{"compound": "CH3C(CH2)(O)C(CH2)CH2* + O* → CH3C(CH2)(O)C(CH)CH2* + OH* on Ru(10-11)", "method": "r²SCAN+rVV10//rev-vdW-DF2", "remark": "not checked against measurements", "energy of reaction with all species adsorbed separately [eV]": 0.26}
{"compound": "hydroxylated α-Al2O3(0001) surface with 15.3 bridging OH groups per nm²", "system": "F atom (bonded to 2 Al of the surface) of reacted SnF4 (split into F3HOSn (with OH from the slab, on O) and F (on Al)), coverage = 0.73/nm2", "method": "HSE06 ΔSCF on r²SCAN+rVV10 geometries", "remark": "its lab check passed, but had no case like this; other products may be lower", "BE(F 1s) relative to E_vac of the surface prior to adsorption (single-line experimental calibration) [eV]": 689.33}
{"compound": "bare silicon (001) wafer surface, 2×1 reconstructed", "system": "reaction GeH4(g) → GeH3* + H* (dissociative adsorption; GeH3 goes to the Ge atom and H to the Si atom) at neighbouring atoms of two dimers in one row (bare Si and bare Ge), periodic surface cell, 2.36 nm²", "method": "transition-state theory on rev-vdW-DF2//r²SCAN+rVV10", "remark": "r2SCAN+rVV10 missed its lab check on barriers; a state with two lone dangling bonds may have a lower, spin-polarized form", "log10 of the gas-surface reaction rate in s⁻¹ per free site at a reactant gas pressure of 1 Torr and 400 °C": 1.8, "log10 of the gas-surface reaction rate in s⁻¹ per free site at a reactant gas pressure of 1 Torr and 600 °C": 2.1, "log10 of the gas-surface reaction rate in s⁻¹ per free site at a reactant gas pressure of 1 Torr and 800 °C": 2.3, "log10 of the gas-surface reaction rate in s⁻¹ per free site at a reactant gas pressure of 1 Torr and 1000 °C": 2.5, "log10 of the rate constant in s⁻¹ from the adsorbed state at 400 °C": 8.9, "log10 of the rate constant in s⁻¹ from the adsorbed state at 600 °C": 9.7}
{"compound": "(001)-oriented WSi2 surface", "space_group": "No. 139", "system": "outer planes as cut: Si/W/Si/Si at depths of 0.0/1.3/2.6/3.9 Å, axes: 3.2 × 3.2 × 7.9 Å", "method": "RPBE//rev-vdW-DF2", "remark": "not checked against measurements", "specific surface energy [J m-2]": 2.36}
{"compound": "Al0.75Sc0.25N in the flat-layer P6_3/mmc-type hexagonal structure (planarity imposed), 8.33% of cation sites occupied by Ga", "system": "on a wurtzite-phase (0001) template at +2% epitaxial strain, single quasirandom Al32Sc12Ga4N48 supercell", "method": "r²SCAN+rVV10", "ECN of Al": 3.9, "average bond distance of Al to its bonded neighbors [Å]": 1.899, "ECN of Ga": 3.7, "average bond distance of Ga to its bonded neighbors [Å]": 1.920, "ECN of Sc": 4.6, "average bond distance of Sc to its bonded neighbors [Å]": 2.068}
{"compound": "3C-SiC", "system": "substitutional Cl on the C site (Cl(C)), defect charge of +1", "method": "DFT-r2SCAN", "radial distance R of the 4 nearest Si atoms from Cl [Å]": 2.32, "k_stretch(Cl–Si) for the 4 nearest Si atoms [eV/Å²]": 1.3}
{"compound": "4H phase of PbTiO3", "system": "stress-free, space group Cmc21", "method": "r²SCAN+rVV10", "remark": "not checked against measurements; functionals give different forms of the 4H hexagonal cell; the 4H hexagonal cell's phonons weren't tested", "average length of the bonds to lead [Å]": 2.558, "ECoN(Pb)": 6.1, "average length of the bonds to titanium [Å]": 1.905, "ECoN(Ti)": 4.8}
{"compound": "a vacancy of Al at the 180° domain wall on (21-30) in wurtzite AlN", "system": "an IDB* with a kink every 2½ cells, whose step moves those kinks, charge -3, one defect per 82 Å² of wall", "method": "PBEsol on r²SCAN+rVV10 geometries", "remark": "not checked against measurements; a lower path may be missing; uncorrected for its images' field, which can attract the wall", "domain-wall step barrier through the defect, easier direction [eV]": 0.248, "activation energy for the domain wall to step through the defect (harder direction) [eV]": 0.258, "overall DW propagation barrier across the defect site (easier direction) [eV]": 1.547, "overall barrier to wall passage through the defect, higher-barrier direction [eV]": 1.741}
{"compound": "the aqueous reaction HF + Si(OH)3(SnH3) → SiF(OH)3 + SnH4", "system": "undissociated molecules at 1 mol/L in pure water, no explicit solvent", "method": "r²SCAN-D4/SMD//B3LYP-D4", "remark": "checked against only a few measurements; the continuum hydrates HF too weakly", "Δ_rG(25 °C) [kJ/mol]": -141.4}
{"compound": "gas-phase dissociative electron attachment e⁻ + TeHMe → TeMe⁻ + H", "method": "CCSD(T)//ωB97X-D3(BJ)", "remark": "not checked against measurements", "thermochemical reaction threshold ΔE(0 K) [eV]": 1.02}
{"compound": "an extra Ga atom in amorphous SiO2 of ordinary density, built by bond switching", "system": "mean over cells' lowest sites", "method": "r²SCAN+rVV10 on r²SCAN geometries", "remark": "not checked against measurements; the glass is a bond-switching model", "ε(+3/+2) − E_v [eV]": 0.12, "ε(+2/+1) − E_v [eV]": 0.20, "ε(+1/0) − E_v [eV]": 4.70}
{"compound": "Ta–O scission by 2 HF(aq) in the TaO(OH)2-OTaO(OH)2 cluster representing Ta2O5", "system": "route starting with metal binding of the new group, in 1 M pre-associated etchant with 3 extra explicit solvent waters", "method": "ωB97M-V/SMD//B3LYP-D4", "remark": "this method missed its lab check; includes the metal's uptake of water; the metal may hold too few waters; forms with a further bridge, which can be much lower, were left out", "relative electronic energy of the product complex (separated reactants set to zero) [kJ/mol]": -217.3}
{"compound": "gaseous ScF", "system": "name: scandium monofluoride", "method": "ωB97M-V//ωB97X-D3(BJ)", "remark": "spin-contaminated; not a one-electron transition, so may not be a spectrum's first strong band", "energy of the relaxed cation relative to the cation at the neutral geometry [eV]": -0.01}
{"compound": "PMe3 adsorbed on bare Cu(111)", "system": "undissociated, 1.14 molecules/nm²", "method": "rev-vdW-DF2", "remark": "the same calculation in r2SCAN+rVV10 missed its lab check", "adsorption energy E_ads (negative = exothermic) [eV]": -1.47}
{"compound": "dissociative electron ionisation of an isolated AsOF3 molecule giving neutral AsF3, O⁺ and 2 outgoing electrons", "method": "PBE0-D3(BJ)//ωB97X-D3(BJ)", "remark": "not checked against measurements", "thermochemical reaction threshold ΔE(0 K) [eV]": 16.50}
{"compound": "RhCl(PF3) on Rh(111) with 2.0 preadsorbed CN per nm²", "system": "cell cross-section 1.01 nm^2", "method": "r²SCAN+rVV10//rev-vdW-DF2", "remark": "the same calculation in rev-vdW-DF2 missed its lab check on clean surfaces; the slab's lower magnetic state isn't used", "reaction energy of formation from solid rhodium and the gases HCl, HF, PH3 and H2 [eV]": -4.27, "change in adsorption energy relative to the clean surface (positive = weaker binding) [eV]": -0.41}